Computed values

The (100) surface of CrCo5 [C2/m] (11.0 Å film) was studied in DFT-PBEsol (remark: doubtful), where its work function φ equals 4.70 eV.

The (110) surface of EuHg [Pm-3m] (8.1 Å film) was studied in DFT-PBEsol, where its work function φ equals 2.99 eV.

A neutral S vacancy (next to 1 Hf and 2 Zr) in a sheet of HfZr2S3Se3 (27-atom cell) was studied in DFT-r2SCAN, where its work function φ equals 4.88 eV.

The (11-20) surface of RuPt [P-6m2] (8.2 Å film) was studied in DFT-r2SCAN, where its work function φ equals 5.01 eV.

Within r²SCAN+rVV10, the (0001) surface plane of Cu₂Ge₂Ni₃ [R3̄m] (t_film = 12.3 Å) is found to have a work function φ of 4.20 eV.

Within optB88-vdW, the (101) surface plane of Au₃BiMg₂ [P4/mmm] (t_film = 12.7 Å) is found to have a work function φ of 4.09 eV.

The (100) surface of Pd8CuIn2 [C2/m] (13.3 Å film) was studied in r²SCAN+SOC, where its work function φ equals 4.45 eV.

Within r²SCAN+rVV10, the (100) surface plane of Al₅Ni₂Ti [I4/mmm] (t_film = 3.9 Å) is found to have a work function φ of 4.48 eV.